Calculated properties

ScNiZn$_4$ [Pmma], W$_{Sc}$ defect, 1 of 4 replaced; DFT-PBEsol; density of states within about 0.4 eV of the Fermi level 0.443 states/eV per atom
SrCo$_2$Ga$_2$ (100) [I4/mmm], slab thickness = 8.3 Å; DFT-HSE06; theoretical band gap 0.00 eV
TiW$_4$ (101) [I4/m], slab thickness = 8.6 Å; mBEEF; work function 3.98 eV
Y$_3$Al (311) [Pm$\bar{3}$m], slab thickness = 8.5 Å; DFT-HSE06; theoretical band gap 0.00 eV
Mg$_5$In$_2$Sn$_2$, film with its surfaces parallel to the (001) planes, thickness: approx. 12 Å, indexing: ordered cell; DFT-HSE06 (remark: doubtful); density of states within about 0.2 eV of the Fermi level 0.319 states/eV per atom
NbCuAl [I4mm]; DFT-r2SCAN; lattice constant a 2.885 Å; lattice constant c 10.59 Å; density 6.911 g/cm³; mean distance to the nearest neighbour 2.592 Å; shortest distance between two atoms 2.505 Å
SrInP [P4/nmm]; DFT-r2SCAN; volume 29.1 Å³/atom
caesium tribromide (010) [Pnma], slab thickness = 13.1 Å; DFT (LDA); electron affinity 4.05 eV